At the HSE level, a substitutional carbon impurity at the aluminum site (CAl) in wurtzite aluminum nitride (spin magnetic moments of 0 and 1 μB in charge states -1 and -2, respectively, metastable in charge state -1) (remark: it has rearranged away from the named sites; one charge is never the lowest (negative U); one vibration describes it poorly; from an extrapolated curve; such values missed their lab check) shows a Huang Rhys factor (charge -2, from the geometry of charge -1) of 62.
According to optB88-vdW//rev-vdW-DF2, the reaction Sc(MeCp)3(g) + Si2Cl6(g) → ScSi(s) + 1/2 MeCpH(g) + 5/2 cyclo[C(CH2)CHCHCHCH](g) + SiCl4(g) + 2 HCl(g) (MeCpH: 1-methylcyclopentadiene) (remark: this method missed its lab check, putting depositions too far uphill) has an electronic reaction energy of 6.48 eV, a reaction free energy with each gas at 1 bar (200 °C) of 3.28 eV, a reaction free energy with each gas at 1 bar (300 °C) of 2.70 eV and a reaction free energy with each gas at 1 bar (400 °C) of 2.13 eV.
At the HSE06 on r²SCAN+rVV10 geometries level, Li+Ti co-substituted rocksalt GaN (cation-site fractions: 12.5% Li, 25% Ti) (σ = 0, single SQS configuration, Ga30Ti12Li6N48) (remark: the same calculation in r2SCAN+rVV10 missed its lab check) shows an energy relative to the wurtzite phase of 415.2 meV per formula unit.
At the binary-encounter-Bethe (BEB) theory on G0W0 levels//ωB97X-D3(BJ) level, gaseous ZnEt(vinyl) (name: ethyl(vinyl)zinc) (remark: not checked against measurements) shows a total electron-impact ionization cross section at 70 eV of 14.5 Å², a total electron-impact ionization cross section at 100 eV of 14.2 Å², a total electron-impact ionization cross section at 200 eV of 11.7 Å², a total electron-impact ionization cross section at 500 eV of 7.21 Å² and a total electron-impact ionization cross section at 1000 eV of 4.51 Å².
According to harmonic transition-state theory on r²SCAN+rVV10//rev-vdW-DF2, the elementary step CH3C(O)2CHC(CH2)O* + O* → CH3C(O)2CC(CH2)O* + OH* on Mo(111) (remark: the same calculation in rev-vdW-DF2 missed its lab check on barriers) has a log10 of the forward rate constant in s⁻¹ (200 °C, per site at unit coverages) of -3.2, a log10 of the forward rate constant in s⁻¹ (300 °C, per site at unit coverages) of -0.4, a log10 of the forward rate constant in s⁻¹ (400 °C, per site at unit coverages) of 1.7 and a log10 of the backward rate constant in s⁻¹ (300 °C, per site at unit coverages) of 2.4.
According to HSE, the fluorine-germanium pair (FN–GeGa) in wurtzite gallium(III) nitride (lowest formation energy configuration for each q) (remark: the pair may not be bound; not checked against measurements) has a relaxation volume (charge +3, Fermi level at the valence band top) of 8.9 Å³, a relaxation volume (charge +3, Fermi level at the conduction band bottom) of 27.2 Å³, a slope of the formation energy with tensile biaxial strain in the (001) plane (charge +3, Fermi level at the valence band top) of -252 meV/%, a slope of the formation energy with tensile strain under uniaxial stress along [100] (charge +3, Fermi level at the valence band top, minimum over orientations) of -88 meV/% and a slope of the formation energy with tensile strain under uniaxial stress along [100] (charge +3, Fermi level at the valence band top, maximum over orientations) of -82 meV/%.
At the ωB97X-D3(BJ) level, the gas-phase protolysis Co(acac)2 + CH3CH(CH3)OH → Co(CH3CH(CH3)O)(acac) + Hacac (Hacac: acetylacetone (enol), acac: acetylacetonate) shows a Co-O distance (reacting bond in the first reactant) of 1.95 Å, a Co-O Mayer bond order (reacting bond in the first reactant) of 0.97, a Hirshfeld charge on the Co in the first reactant of 0.43 e, a H-O distance (reacting bond in the second reactant) of 0.96 Å and a H-O Mayer bond order (reacting bond in the second reactant) of 0.98.
At the GGA-PBEsol level, diffusion of the pair of substitutional Cl and a vacancy on Si sites along the Σ3 (112)[1-10] symmetric tilt grain boundary in fluorite CoSi2 (remark: not checked against measurements) shows a migration barrier (along [1-10]) of 1.78 eV, a migration barrier (along [11-1]) of 2.64 eV, a migration barrier in the easiest direction minus the bulk's of 0.06 eV and a migration barrier in the easiest direction minus the bulk's, plus the segregation energy of -1.52 eV.
According to TASK, the O interstitial at SiO2/polar Al0.25Ga0.75N interfaces (5.1 Å into the Al0.25Ga0.75N from interface 2, the N face, (000-1), of Al0.25Ga0.75N against SiO2, bonded to 2 Al + 2 Ga at charge +2, bonded to 3 Al at charge -2) (remark: one site in one model; shallow levels aren't counted; includes a wider rearrangement of the stack; the defect moves or rebonds away from this site) has a stable charge with the Fermi level at the VBM of Al0.25Ga0.75N of 2 e and a stable charge with the Fermi level at the CBM of Al0.25Ga0.75N of -2 e.
At the r²SCAN level, a substitutional platinum impurity at the gallium site (PtGa) in luzonite-type Ga0.75Al0.25As (ordered alloy) (remark: this charge state isn't settled) shows a distance from the Pt atom to its nearest neighbour, As (charge +1) of 2.41 Å, a displacement of the Pt atom from the lattice site (charge +1) of 0.20 Å, a distance from the Pt atom to its nearest neighbour, As (charge 0) of 2.41 Å, a displacement of the Pt atom from the lattice site (charge 0) of 0.19 Å, a distance from the Pt atom to its nearest neighbour, As (charge -1) of 2.42 Å and a displacement of the Pt atom from the lattice site (charge -1) of 0.19 Å.
At the RPBE on r²SCAN geometries level, a substitutional osmium impurity at the molybdenum site (OsMo) in dimolybdenum carbide (Mo2C) (space group #60) (remark: not checked against measurements) shows a solution energy (against bulk Os and bulk Mo) of 1.15 eV.
At the HISS level, a single indium vacancy near the interface of fully strained In0.5Ga0.5As on (001)-oriented InP (3.7 Å into the InP from interface 1, at a site bonded to 4 P, Fermi level at the VBM of In0.5Ga0.5As, against tetragonal In) (remark: one site in one model; the defect moves or rebonds away from this site; not converged with the cell's size; a hybrid's energy for a metal is a doubtful reference; not checked against measurements) shows a formation energy (charge -1) of 5.43 eV.
According to RPBE//r²SCAN+rVV10, the reaction As2(g) → As2* (adsorption of a growth species) on clean AlSb(110) surface (surface supercell of 1.61 nm²) (remark: not checked against measurements) has an adsorption energy (negative if bound) of -0.70 eV.
At the HSE06 ΔSCF on r²SCAN+rVV10 geometries level, a C atom (in C4H10AlO3; bonded to 3 H and C) of the adsorbed product of the step O-AlEt2* + O3 → O-AlEt(CH2CH2-OOOH)* (earlier: AlEt3 monomer binds at O-H and loses Et as C2H6) on hydroxylated α-cristobalite SiO2(101) (single silanols, 4.9 OH/nm²) (adsorption density 0.61 nm⁻²) (remark: its lab check passed, but had no case like this; the product may have lower forms) shows a core-level C 1s binding energy (from the vacuum level of the adsorbate-free surface, calibrated to one measured line) of 290.06 eV.
At the r²SCAN ΔSCF on HSE06 geometries level, a Si atom (bonded to 3 O at 1.61 to 1.66 Å and 1 Si at 2.41 Å; 1.3 Å from the defect's centre; 3.6 Å into the amorphous SiO2 from the interface at the Si face (0001) of 4H-SiC) at an O vacancy (charge +2; 2.7 Å into the amorphous SiO2 from the interface at the Si face (0001) of 4H-SiC) in a stack of SiO2 on the polar faces of 4H-SiC (remark: atoms' shifts narrowly missed their lab check; one small model of the interface; the frozen core made Si's shifts 12% too large in test molecules; includes this model's interface dipole; not converged with the cell's size) shows a core-level Si 2p binding-energy shift (relative to the mean line inside the 4H-SiC without the defect) of 1.91 eV.
According to LAK on r²SCAN geometries, an H atom (of a hydroxyl; nearest O at 0.970 and 1.99 Å; its O has Zn at 1.96 Å (which has 4 O), Zn at 2.13 Å (5 O)) at interstitial H (charge -1; as a hydroxyl; nearest metals Zn at 2.3 Å, Zn at 2.4 Å, Ga at 2.5 Å, Ga at 2.6 Å and Zn at 2.7 Å) in non-crystalline In–Ga–Zn oxide with [In]:[Ga]:[Zn] = 2:3:1 (remark: such values missed their lab check, which had only other elements; a learned potential made the glass; metals trap two of the electrons, and in HSE06 such forms are almost never as stable as charge +1) has a quadrupole coupling C_Q of ²H of 0.282 MHz and a field-gradient asymmetry η of 0.06.